With LAK on r2SCAN geometries, we obtain for an O atom (neighbours Ga at 1.80 Å (which has 3 O), Zn at 1.89 Å (4 O), Zn at 1.96 Å (4 O); 2.88 Å from the defect) at an O vacancy holding one H (charge 0; as H on metal; the missing O was bonded to 1 Ga and 3 Zn; nearest metals Ga at 1.6 Å, Zn at 1.8 Å, Zn at 2.2 Å, Zn at 3.7 Å and Zn at 3.8 Å) in reduced-density amorphous InGaZnO$_{4}$ (ρ = 4.75 g cm⁻³) (remark: a learned potential made the glass; this form is never the stable one in HSE06) a local s spin magnetization inside the PAW sphere of 0.008 electrons and an α minus β p-electron population in the atom's PAW sphere of 0.084 electrons.